Simulation summary

crystal, system, theory, remark, nuclear quadrupole coupling constant C_Q of ¹⁷O [MHz]
a-InGaZnO₄ obtained at a quenching rate of 270 K ps⁻¹, "O atom (bonded to 1 In, 1 Ga and 1 Zn at 1.83 to 2.04 Å), undefected host, quenched structure no. 5", r2SCAN with semicore states, such values missed their lab check; a learned potential made the glass, 4.81